First-principles data

Formula  Symmetry  Case  Functional  Remark  Result  lab value
CuGaSSe  Cc  at 2 GPa  DFT-PBEsol  -  lattice constant a 7.615 Å; lattice constant b 7.616 Å; lattice constant c 6.536 Å; density 5.239 g/cm³; mean distance to the nearest neighbour 2.284 Å; shortest distance from S to its first shell of neighbours 2.233 Å  -
CuPt-type InGaP2  -  +1.5% biaxial strain in the (0001) plane  MACE-MPA-0+D3(BJ) (machine-learned potential)  -  energy relative to the unstrained cell 4.597 meV/atom; mean in-plane stress, positive in tension 2.078 GPa  -
Ge3P4  P6_3/m  -  DFT-PBE  -  volume 24.1 Å³ per atom  -
Sn4C3Ge  P3m1  +0.75% biaxial strain in the (11-20) plane  DFT-PBEsol  -  lattice constant a 3.683 Å; lattice constant c 12.78 Å; density 6.498 g/cm³; mean distance to the nearest neighbour 2.248 Å; shortest distance from C to its first shell of neighbours 2.192 Å; longest distance from C to its first shell of neighbours 2.235 Å  -
fluorite-type SrCl2  Fm-3m  -1% biaxial strain in the (001) plane  DFT-PBEsol  -  lowest optical phonon at the zone centre (negative if imaginary) 146.0 cm⁻¹; mean electronic relative permittivity 3.040; long-wavelength refractive index (mean over directions) 1.744; birefringence (extraordinary less ordinary index) 0.003  unstrained SrCl2 (Fm-3m): electronic permittivity 2.86 (single crystal, 300 K, from classical oscillator fit to measured reflectivity, far-infrared reflectivity), refractive index 1.65 (at 589 nm)
LiH2OCl  Cmcm  +0.75% biaxial strain in the (100) plane  PET-OMat-S (machine-learned potential)  without LO-TO splitting  top optical phonon 3404 cm⁻¹  -
PZT 50/50  P4mm  +1% uniaxial strain along [100]  DFT-PBE  doubtful  mean electron mass 0.91 electron masses  -
Ta5NbN6  Cm  +2% uniaxial strain along [100]  PET-MAD-S 1.6 (machine-learned potential)  -  energy relative to the unstrained cell 5.430 meV/atom; uniaxial stress, positive in tension 7.646 GPa  -
Ta4Ag  I4/mmm  on the lattice of W4Ag  DFT-PBEsol  -  mean distance to the nearest neighbour 2.749 Å; mean distance from the Ta site to its 14 nearest neighbours 2.932 Å  -
TiNb2CN2  P3m1  +2.4% uniaxial strain along [11-20]  DFT-r2SCAN  -  mean transverse strain -0.721 %  -
Ni2GeSi  P2_1/m  -  DFT-r2SCAN  doubtful: it includes the strain energy of another functional's geometry  energy of formation -0.37 eV per atom  -
HfMo2N3  Cm  -  WC  doubtful: it includes the strain energy of another functional's geometry  energy of formation -0.91 eV per atom  -